scalar-relativistic Hartree-Fock run on isolated system of one neutral hydrogen atom and one neutral arsenic atom, lowest-energy state found, with respect to the isolated atoms (remark: not checked against measurements) finished: interaction energy (0.05 Å apart) = 6444.0 eV, interaction energy (0.07 Å apart) = 4044.0 eV, interaction energy (0.1 Å apart) = 2377.1 eV, interaction energy (0.125 Å apart) = 1663.5 eV, interaction energy (0.15 Å apart) = 1216.2 eV, interaction energy (0.2 Å apart) = 700.1 eV
scalar-relativistic r2SCAN run on isolated system of one neutral selenium atom and one neutral lutetium atom, lowest-energy state found, with respect to the isolated atoms (remark: not checked against measurements) finished: interaction energy (0.8 Å apart) = 489.5 eV, interaction energy (0.9 Å apart) = 300.8 eV, interaction energy (1 Å apart) = 188.8 eV, interaction energy (1.1 Å apart) = 119.9 eV, interaction energy (1.2 Å apart) = 77.10 eV, interaction energy (1.3 Å apart) = 49.99 eV
scalar-relativistic PBE0 run on isolated system of one neutral zinc atom and one neutral technetium atom, lowest-energy state found, with respect to the isolated atoms (remark: not checked against measurements) finished: interaction energy (0.7 Å apart) = 583.7 eV, interaction energy (0.8 Å apart) = 342.1 eV, interaction energy (0.9 Å apart) = 210.5 eV, interaction energy (1 Å apart) = 133.1 eV, interaction energy (1.1 Å apart) = 85.28 eV, interaction energy (1.2 Å apart) = 55.15 eV
scalar-relativistic CCSD(T) run on isolated system of one neutral tellurium atom and one neutral lead atom, lowest-energy state found, with respect to the isolated atoms (remark: not checked against measurements; lacks spin-orbit coupling, which matters here) finished: interaction energy (2 Å apart) = 2.035 eV, interaction energy (2.2 Å apart) = -1.835 eV, interaction energy (2.4 Å apart) = -3.393 eV
scalar-relativistic Hartree-Fock run on isolated system of one neutral krypton atom and one neutral bismuth atom, lowest-energy state found, with respect to the isolated atoms (remark: not checked against measurements) finished: interaction energy (0.8 Å apart) = 708.2 eV, interaction energy (0.9 Å apart) = 443.0 eV, interaction energy (1 Å apart) = 285.1 eV
scalar-relativistic MP2 run on isolated system of one neutral neon atom and one neutral cadmium atom, lowest-energy state found, with respect to the isolated atoms (remark: not checked against measurements) finished: interaction energy (3 Å apart) = 0.055 eV
scalar-relativistic MP2 run on isolated system of one neutral yttrium atom and one neutral niobium atom, lowest-energy state found, with respect to the isolated atoms (remark: not checked against measurements; less sure, as one determinant describes the pair poorly) finished: interaction energy (1.8 Å apart) = 0.755 eV, interaction energy (2.2 Å apart) = -1.547 eV
scalar-relativistic LDA run on isolated system of one neutral calcium atom and one neutral indium atom, lowest-energy state found, with respect to the isolated atoms (remark: not checked against measurements) finished: interaction energy (2 Å apart) = 3.328 eV, interaction energy (2.2 Å apart) = 1.182 eV, interaction energy (2.4 Å apart) = 0.091 eV, interaction energy (2.6 Å apart) = -0.390 eV, interaction energy (2.8 Å apart) = -0.806 eV